Calculations on CaBeTeO₅ in C2/c with r2SCAN yield a magnitude of the Be quadrupole coupling constant of 0.120 MHz, a highest zero-field quadrupole resonance frequency of the Be nuclei of 0.060 MHz, a tellurium electric field gradient (Vzz) of 14.8 ×10²¹ V/m² and an EFG asymmetry parameter η at the Te site of 0.23. With r²SCAN+rVV10, we obtain for Rb₂KAlAs₂ in Ibam a magnitude of the K quadrupole coupling constant of 5.89 MHz, a highest zero-field quadrupole resonance frequency of the K nuclei of 2.99 MHz, an aluminum electric field gradient (Vzz) of 0.167 ×10²¹ V/m², an EFG asymmetry parameter η at the Al site of 0.81, a magnitude of the Al quadrupole coupling constant of 0.592 MHz and a highest zero-field quadrupole resonance frequency of the Al nuclei of 0.161 MHz. With r2SCAN, we obtain for SrScGa₄ in P6/mmm a magnitude of the Sc quadrupole coupling constant of 2.59 MHz, a highest zero-field quadrupole resonance frequency of the Sc nuclei of 0.554 MHz, a gallium electric field gradient (Vzz) of 2.55 ×10²¹ V/m², an EFG asymmetry parameter η at the Ga site of 0.00, a magnitude of the Ga quadrupole coupling constant of 10.5 MHz and a highest zero-field quadrupole resonance frequency of the Ga nuclei of 5.27 MHz. Calculations on SrMg₅Cu₂ in Immm with r2SCAN yield a magnitude of the Cu quadrupole coupling constant of 3.99 MHz and a highest zero-field quadrupole resonance frequency of the Cu nuclei of 2.15 MHz. With r2SCAN, we obtain for CuMnHfS₄ in Imma a magnitude of the Mn quadrupole coupling constant of 6.47 MHz, a highest zero-field quadrupole resonance frequency of the Mn nuclei of 1.94 MHz, a hafnium electric field gradient (Vzz) of 9.87 ×10²¹ V/m², an EFG asymmetry parameter η at the Hf site of 0.49, a magnitude of the Hf quadrupole coupling constant of 804 MHz and a highest zero-field quadrupole resonance frequency of the Hf nuclei of 168 MHz. Calculations on ScZr₂Ti in Pmmn with r2SCAN yield a magnitude of the Ti quadrupole coupling constant of 8.81 MHz and a highest zero-field quadrupole resonance frequency of the Ti nuclei of 1.89 MHz. Calculations on LaIrAl in Pnma with r2SCAN yield a magnitude of the Al quadrupole coupling constant of 8.19 MHz and a highest zero-field quadrupole resonance frequency of the Al nuclei of 2.32 MHz. With r²SCAN+U, we obtain for Rb₃Cr(OH)₆ in R-3c a magnitude of the Cr quadrupole coupling constant of 0.278 MHz, a highest zero-field quadrupole resonance frequency of the Cr nuclei of 0.139 MHz, an oxygen electric field gradient (Vzz) of 13.5 ×10²¹ V/m², an EFG asymmetry parameter η at the O site of 0.39, a magnitude of the O quadrupole coupling constant of 8.34 MHz and a highest zero-field quadrupole resonance frequency of the O nuclei of 2.43 MHz. Calculations on wurtzite InSb with r²SCAN+rVV10 yield a magnitude of the Sb quadrupole coupling constant of 18.7 MHz and a highest zero-field quadrupole resonance frequency of the Sb nuclei of 5.62 MHz. With r²SCAN+rVV10, we obtain for KLaSnSe₄ in P2₁ a magnitude of the La quadrupole coupling constant of 31.3 MHz, a highest zero-field quadrupole resonance frequency of the La nuclei of 6.67 MHz, a tin electric field gradient (Vzz) of -5.34 ×10²¹ V/m² and an EFG asymmetry parameter η at the Sn site of 0.91. Calculations on LaGaSb₂ in C222₁ with r²SCAN+rVV10 yield a magnitude of the Ga quadrupole coupling constant of 26.2 MHz and a highest zero-field quadrupole resonance frequency of the Ga nuclei of 13.2 MHz. Calculations on Li2SrNbF8 in I-4 with r2SCAN yield a magnitude of the Nb quadrupole coupling constant of 116 MHz and a highest zero-field quadrupole resonance frequency of the Nb nuclei of 19.3 MHz. With r²SCAN+rVV10, we obtain for Cs₂KAt₃ in P-3m1 a magnitude of the K quadrupole coupling constant of 0.677 MHz and a highest zero-field quadrupole resonance frequency of the K nuclei of 0.338 MHz. With r2SCAN, we obtain for Ca3Pd6PtB2 in R-3m a magnitude of the B quadrupole coupling constant of 0.503 MHz and a highest zero-field quadrupole resonance frequency of the B nuclei of 0.251 MHz. Calculations on Sr₂NiRh₂ in Cmce with r2SCAN yield a magnitude of the Ni quadrupole coupling constant of 20.0 MHz, a highest zero-field quadrupole resonance frequency of the Ni nuclei of 11.1 MHz, a rhodium electric field gradient (Vzz) of 3.75 ×10²¹ V/m² and an EFG asymmetry parameter η at the Rh site of 0.53. Calculations on ZnCrN2 in Pna21 with r2SCAN yield a magnitude of the Cr quadrupole coupling constant of 4.68 MHz and a highest zero-field quadrupole resonance frequency of the Cr nuclei of 2.51 MHz.